With r2SCAN+rVV10, we obtain for CuAlTe2 (I-42d) a rigidity modulus of 27 GPa and a Young modulus of 70 GPa. Calculations on Th3OsC3 (Cmcm) with r2SCAN yield a rigidity modulus of 65 GPa and a Young modulus of 169 GPa. Calculations on Ba₃Sb₂O₆ (No. 2) with r2SCAN yield a rigidity modulus of 20 GPa and a Young modulus of 53 GPa. With r2SCAN+U, we obtain for Li4Ni3Co(PO4)4 (Pm) a rigidity modulus of 65 GPa and a Young modulus of 162 GPa. With r2SCAN+rVV10, we obtain for Ga₂Te₂Se (No. 44) a rigidity modulus of 20 GPa and a Young modulus of 49 GPa. With r2SCAN, we obtain for DyMn₆GaGe₅ (No. 187) a rigidity modulus of 71 GPa and a Young modulus of 166 GPa. With r2SCAN+rVV10, we obtain for YPt2In (P63/mmc) a rigidity modulus of 42 GPa and a Young modulus of 115 GPa. Calculations on Ta₄Fe₄Si₇ (No. 139) with r2SCAN yield a rigidity modulus of 132 GPa and a Young modulus of 326 GPa. With r2SCAN, we obtain for HfTi₂N₂ (No. 71) a rigidity modulus of 141 GPa and a Young modulus of 347 GPa. Calculations on NaCaAs₃O₉ (No. 2) with r2SCAN+rVV10 yield a rigidity modulus of 25 GPa and a Young modulus of 66 GPa. With r2SCAN, we obtain for Hf₂CoAs (No. 11) a rigidity modulus of 87 GPa and a Young modulus of 219 GPa. With r2SCAN, we obtain for KSbB2O6 (Cc) a rigidity modulus of 34 GPa and a Young modulus of 87 GPa. With r2SCAN, we obtain for Ge₂Te₃ (No. 5) a rigidity modulus of 7 GPa and a Young modulus of 17 GPa. With r2SCAN, we obtain for Dy4Mg3Co2 (P2/m) a rigidity modulus of 25 GPa and a Young modulus of 64 GPa. With r2SCAN+D4, we obtain for C₁₄H₇O₃N₂Cl₂F (No. 2) a rigidity modulus of 5 GPa and a Young modulus of 12 GPa. With r2SCAN, we obtain for SbSiTe₃ (No. 148) a rigidity modulus of 10 GPa and a Young modulus of 25 GPa. With r2SCAN, we obtain for SrSi2B2O8 (Pnma) a rigidity modulus of 63 GPa and a Young modulus of 155 GPa. Calculations on monoclinic zirconia (No. 14) with r2SCAN yield a rigidity modulus of 92 GPa and a Young modulus of 237 GPa. As measured, ZrO2 (P21/c) has a shear modulus of 97 GPa (baddeleyite) and a Young's modulus of 245 GPa (monoclinic). With r2SCAN+rVV10, we obtain for ordered CdTe₀.₈₇₅S₀.₁₂₅ (No. 111) a rigidity modulus of 14 GPa and a Young modulus of 37 GPa. With r2SCAN, we obtain for Sr₃Al₃N₅ (No. 2) a rigidity modulus of 57 GPa and a Young modulus of 147 GPa. With r2SCAN, we obtain for Ba₂(BO₃)Br (No. 164) a rigidity modulus of 22 GPa and a Young modulus of 57 GPa. With r2SCAN, we obtain for BaSbF₅ (No. 57) a rigidity modulus of 18 GPa and a Young modulus of 45 GPa. With r2SCAN, we obtain for Na₂UO₄ (sodium monouranate) (No. 56) a rigidity modulus of 33 GPa and a Young modulus of 84 GPa. With r2SCAN, we obtain for FeSbTe (No. 14) a rigidity modulus of 63 GPa and a Young modulus of 147 GPa.